1. gaseous Sc(CH3NC(CH3)NCH2)(Me-amd)2, Me-amd: N,N'-dimethylacetamidinate: ωB97M-V//ωB97X-D3(BJ) 2S + 1 of the lowest-energy spin state 2
2. gaseous Ir(cyclo[C(CHCH3)CHCHCHCH])(CO)2: ωB97M-V//ωB97X-D3(BJ) 2S + 1 of the lowest-energy spin state 2
3. gaseous Mo(OC6H5)(N(CH3)2)3: ωB97M-V//ωB97X-D3(BJ) 2S + 1 of the lowest-energy spin state 1
4. gaseous W(CH3C(O)O)Cl4: ωB97M-V//ωB97X-D3(BJ) 2S + 1 of the lowest-energy spin state 2